PBEsol gives VPtB (Cmcm) a cell volume per atom of 11.0 Å3/atom.
HSE06 gives an Y dopant on a Zr site (site 1 of 4) in trigonal Zr₅Te₆ (P3̄m1, #164) (1 of 15 replaced) an energy of substitution of -0.49 eV.
vdW-DF-cx gives an O dopant on a F site (site 1 of 2) in tetragonal lithium hexafluorotitanate (P4₂/mnm, #136) (dopant: O, 4.17%) (remark: doubtful) a calculated maximum bandgap in the neighbourhood of the Fermi energy of 2.706 eV.
HSE06 predicts that the (010) face of monoclinic MgHgSe₂ (Cm, #8) (thickness t = 6.4 Å) has a calculated energy gap of 2.40 eV.
HISS predicts that the (101) face of tetragonal Sr₂Cu (I4/mcm, #140) (thickness t = 10.3 Å) has an electronic DOS in a window of about ±0.2 eV centered on the Fermi energy of 0.718 states/eV per atom.
PBEsol predicts that the (110) surface of MoCu (P4/mmm) (9.0 Å film) has a calculated energy gap of 0.00 eV.
vdW-DF2 gives orthorhombic ScGeSe₃ (Cmc2₁, #36) a cell volume per atom of 28.6 Å3/atom.
PBEsol predicts that the (001) face of orthorhombic Ti₂TaGe₆ (C222, #21) (thickness t = 13.5 Å) has an electronic DOS in a window of about ±0.2 eV centered on the Fermi energy of 0.683 states/eV per atom.
r2SCAN predicts that hexagonal HfAuAl (P6̄2m, #189) has an electronic DOS in a window of about ±0.2 eV centered on the Fermi energy of 0.321 states/eV per atom.
r2SCAN+SOC predicts that the (100) surface of HfTaGe (P4/nmm) (9.5 Å film) (remark: doubtful: it includes the strain energy of another functional's geometry) has a γ_surf of 2.46 J/m2.
r2SCAN gives the (001) surface of CsTl2NbTe4 (I-42m) (13.5 Å film) an ionization energy of 5.53 eV.
HSE06 predicts that hexagonal Cr₃N (P6₃22, #182) (remark: doubtful: it includes the strain energy of another functional's geometry) has a formation energy from the elements of 0.64 eV/atom.
N12 predicts that a Ga dopant on a Sn site in monoclinic Pd₆SnTe₂ (Cm, #8) (1 of 4 replaced) has an electronic DOS in a window of about ±0.4 eV centered on the Fermi energy of 0.446 states/eV per atom.
r2SCAN gives the (112̄0) face of rhombohedral IrRhNi₂Al₄ (R3̄m, #166) (thickness t = 10.4 Å) a γ_surf of 1.65 J/m2.
PBEsol predicts that the (101̄0) face of hexagonal MgPtSn (P6̄2m, #189) (thickness t = 17.2 Å) (remark: doubtful) has an electronic DOS in a window of about ±0.2 eV centered on the Fermi energy of 0.341 states/eV per atom.
r2SCAN+rVV10 predicts that the (010) face of monoclinic LiAg₃Ru₂O₆ (C2/m, #12) (thickness t = 8.9 Å) has an electronic DOS in a window of about ±0.2 eV centered on the Fermi energy of 0.294 states/eV per atom, a spin polarisation in the vicinity of the Fermi level of -39.81 % and a largest local spin magnetic moment μ_spin of 1.044 μ_B.
PET-OMat-S (machine-learned potential) predicts that rhombohedral Ag₂PbMnCl₆ (R3̄, #148) has a c44 of 6.04 GPa, a Poisson's ratio (Voigt–Reuss–Hill average) of 0.417, a polycrystalline P-wave velocity of 2.973 km s⁻¹, a speed of sound (shear waves, polycrystal) of 1.122 km s⁻¹ and a Debye temperature derived from elastic moduli of 126.7 K.
rVV10 gives a neutral Pt monovacancy in monoclinic PtSTe (C2/m, #12) (36-atom simulation cell, with respect to the elemental phases) a formation energy E_f of 2.19 eV.
r2SCAN gives the (010) face of orthorhombic CsK₂Br₃ (Immm, #71) (thickness t = 13.7 Å) a γ_surf of 0.10 J/m2.
r2SCAN gives MgCd3S3Se (Cm) a direction-averaged hole mass m_h (harmonic mean) of 0.423 m0.
r2SCAN predicts that the (100) face of monoclinic NiNbO₄ (C2/m, #12) (thickness t = 11.4 Å) has a γ_surf of 1.36 J/m2.
LDA gives the (112̄0) face of hexagonal SrAl₂ (P6/mmm, #191) (thickness t = 9.3 Å) an electronic DOS in a window of about ±0.2 eV centered on the Fermi energy of 0.735 states/eV per atom.
MACE-MPA-0 (machine-learned potential) gives neutral interstitial O in hexagonal ScPt₂Sn (P6₃/mmc, #194) (32-atom simulation cell, with respect to the elemental phases) a formation energy E_f of -1.65 eV.
PBEsol predicts that a Ga dopant on a Sn site in orthorhombic AuIn₃SnSb (Pmm2, #25) (1 of 4 replaced) has an energy of substitution of -0.08 eV.